Computed values

gaseous TiCl3(NHMe), name: trichloro(methylamido)titanium by ωB97M-V//ωB97X-D3(BJ) (remark: the ion is at best metastable) => change in the cation's energy on relaxing from the neutral's geometry -0.66 eV
methylated silica glass (SiCOH) with three Si atoms per methyl group (simulation cell Si<sub>30</sub>C<sub>10</sub>O<sub>55</sub>H<sub>30</sub>), one CH4 molecule, bottleneck of one cell, d(center–nearest atom) = 1.16 Å in the unperturbed host, guest–host d<sub>min</sub> = 2.15 Å for H···H by r2SCAN on r2SCAN+rVV10 geometries (remark: not checked against measurements; the glass is a bond-switching model) => barrier to permeation (highest point of the easiest path through the glass, relative to the free gas) 0.88 eV, barrier to diffusion (highest point of the easiest path through the glass, relative to the lowest site) 0.99 eV
MoSi2, (1 1 -1) surface, C11b structure, unreconstructed, vicinal to (110), lowest-energy edge termination in PBEsol at midway chemical potentials, whose least coordinated atom is Si with 5 neighbours, with 1 more Si atom per period than the crystal and its terraces would have by PBEsol (remark: not checked against measurements) => surface energy (chemical potentials midway between the pure elements' limits) 2.40 J/m²
AlN(0001) with 0.75 ML NH<sub>2</sub> + 0.25 ML NH<sub>3</sub> on the surface Al atoms, reaction N-H* + Ru(dmpd)2 → N-Ru(dmpd)* + Hdmpd (Ru(dmpd)2 = bis(2,4-dimethylpentadienyl)ruthenium), 1.00 nm² supercell by optB88-vdW//r2SCAN+rVV10 (remark: r2SCAN+rVV10 missed its lab check on barriers; a lower path may exist; the polar slab has an unscreened field) => activation barrier (from the adsorbed state) 2.48 eV, transition-state energy (relative to the separated reactants) 1.61 eV
gaseous CoHI by PBE0-D3(BJ) (remark: spin-orbit coupling is treated only roughly) => Co-H distance (centre to ligand) 1.560 Å, Co-I distance (centre to ligand) 2.475 Å, intrinsic atomic orbital charge on the central Co 1.07 e, Bader charge on the central Co 0.93 e
gas-phase DEA reaction e⁻ + SbF → Sb + F⁻ by r2SCAN-D4//ωB97X-D3(BJ) (remark: not checked against measurements) => thermochemical threshold energy at 0 K 0.92 eV
the aqueous oxidation of the Si-H bond of SiH2(GeH3)-H (a cluster model of SiGe) by peracetic acid, 3 further explicit waters, etchant at 1 mol/L, an alternative to the lowest path found, one-step oxidation by ωB97M-V/C-PCM//B3LYP-D4 (remark: this method missed its lab check; probably too high, as this functional overestimates saddles with a long O-O bond) => Gibbs energy barrier at 25 °C (largest rise from the reactants or any minimum reached first) 163.2 kJ/mol
Co adatom on a free-standing 1H-MoTe<sub>2</sub> monolayer with a V_Te2 column vacancy (top and bottom Te of the same column missing) by rev-vdW-DF2 on r2SCAN+rVV10 geometries (remark: not checked against measurements; assumes that the spin changes freely; leaving the opening costs more) => barrier to pass through the sheet from where it lands 0.10 eV